Na4WO5 in No. 79 by r2SCAN => calculated energy band gap 4.09 eV
MnVB6 in No. 8 by PBEsol => net magnetization 0.09 μB/atom
NbAl6 in No. 12, uniaxial strain ∥ [001]: -0.8% by HSE06 => volume per atom 16.5 Å³ per atom
Pb3Cd2S5 in No. 166 by MACE-MPA-0 (machine-learned potential) => bulk modulus 58 GPa